crystal, case, functional, remark, harmonic free energy of adsorption at 10 Pa (200 °C) [eV], harmonic free energy of adsorption at 10 Pa (300 °C) [eV], harmonic free energy of adsorption at 10 Pa (400 °C) [eV]
Si₂H₆ on tetragonal MoSi₂(112) with Si termination, -, optB88-vdW//rev-vdW-DF2, the same calculation in rev-vdW-DF2 missed its lab check on binding energies, 0.62, 0.84, 1.05
"surface-bound SiBr₄ on (210)-oriented TiSi (silicon termination, axial lengths b < c < a)", -, r²SCAN+rVV10//rev-vdW-DF2, the same calculation in rev-vdW-DF2 missed its lab check on binding energies, 0.51, 0.76, 1.00
HN(CH3)2 adsorbed on Co/Si-terminated CoSi(100), -, optB88-vdW//rev-vdW-DF2, the same calculation in rev-vdW-DF2 missed its lab check on binding energies, -0.18, 0.07, 0.33
HMe-amd adsorbed on Co(0001), "HMe-amd: N,N'-dimethylacetamidine", optB88-vdW//rev-vdW-DF2, the same calculation in rev-vdW-DF2 missed its lab check on binding energies, 0.00, 0.31, 0.62
cyclo[C(CHCH2)CHCHCHCHCH] adsorbed on Ru(0001), -, RPBE//rev-vdW-DF2, the same calculation in rev-vdW-DF2 missed its lab check on binding energies, 0.13, 0.45, 0.76
IrF3 adsorbed on Al/Ir-terminated IrAl(110), -, rev-vdW-DF2, this method missed its lab check on binding energies, -3.89, -3.60, -3.30
HCN adsorbed on Si-terminated ZrSi2(021) (axes c < a < b), -, RPBE//rev-vdW-DF2, the same calculation in rev-vdW-DF2 missed its lab check on binding energies, 0.32, 0.59, 0.85
CH3I adsorbed on Si-terminated NiSi2(111), -, optB88-vdW//rev-vdW-DF2, the same calculation in rev-vdW-DF2 missed its lab check on binding energies, 0.66, 0.87, 1.08
CH₄(ads) on W(110), -, optB88-vdW//rev-vdW-DF2, the same calculation in rev-vdW-DF2 missed its lab check on binding energies, 0.62, 0.77, 0.91
PtF₆ adsorbed at the (011) face of PtSi with Si termination (axis convention b < a < c), -, rev-vdW-DF2, "this method missed its lab check on binding energies; some starts fell apart, so it may be short-lived", -5.14, -4.89, -4.64
AlH2(N(CH3)2) adsorbed on Al-terminated Al3Ti(110), -, optB88-vdW//rev-vdW-DF2, "the same calculation in rev-vdW-DF2 missed its lab check on binding energies; some starts fell apart, so it may be short-lived", -0.85, -0.57, -0.29
AlCpI2 adsorbed on Al/Co-terminated CoAl(110), -, optB88-vdW//rev-vdW-DF2, "the same calculation in rev-vdW-DF2 missed its lab check on binding energies; a bond is so stretched that an adsorbate may be little more than its pieces; close to its periodic image, so may depend on the cell's size", -2.41, -2.09, -1.77
Cl_ad on Cu(111), -, optB88-vdW//rev-vdW-DF2, the same calculation in rev-vdW-DF2 missed its lab check on binding energies, -2.35, -2.15, -1.95
SiCl₃I adsorbed at the (011) face of IrSi with Si termination (axis convention b < a < c), -, rev-vdW-DF2, this method missed its lab check on binding energies, 0.64, 0.89, 1.14
SiF₂ adsorbed on Si-terminated MnP-type RhSi(011) (axes b < a < c), -, rev-vdW-DF2, this method missed its lab check on binding energies, -1.17, -0.92, -0.67
Mo/N-terminated β-Mo₂N(001) with adsorbed MoF₃, -, rev-vdW-DF2, this method missed its lab check on binding energies, -3.31, -3.01, -2.72
cyclopentadiene molecule adsorbed on the (110) face of molybdenum, -, rev-vdW-DF2, this method missed its lab check on binding energies, -1.21, -0.93, -0.65
C₂H₂ adsorbed on the Si-terminated Mo₅Si₃(110) surface, -, rev-vdW-DF2, this method missed its lab check on binding energies, -1.42, -1.15, -0.89
SiCl₃CH₃ adsorbed on the Si-terminated CoSi₂(111) surface, -, rev-vdW-DF2, this method missed its lab check on binding energies, 0.80, 1.03, 1.27
Rh(CH₂CHCH₂)₃* on Al/Rh-terminated RhAl(110), -, optB88-vdW//rev-vdW-DF2, the same calculation in rev-vdW-DF2 missed its lab check on binding energies, 0.51, 0.78, 1.05
Rh(EtCp)(cod) adsorbed on Rh(211), "cod: 1,5-cyclooctadiene", optB88-vdW//rev-vdW-DF2, "the same calculation in rev-vdW-DF2 missed its lab check on binding energies; some starts fell apart, so it may be short-lived", -1.81, -1.50, -1.20
adsorbed AlH₂(N(CH₃)₂) on Al₃Ta(110) with Al termination, -, optB88-vdW//rev-vdW-DF2, the same calculation in rev-vdW-DF2 missed its lab check on binding energies, -1.02, -0.74, -0.46
Al(N(CH₃)₂)2Br/Al₃Sc(111) (Al/Sc termination), -, r²SCAN+rVV10//rev-vdW-DF2, the same calculation in rev-vdW-DF2 missed its lab check on binding energies, -0.69, -0.37, -0.06
Ru(EtCp)2 adsorbed on Al-terminated RuAl(100), -, rev-vdW-DF2, this method missed its lab check on binding energies, 0.60, 0.88, 1.14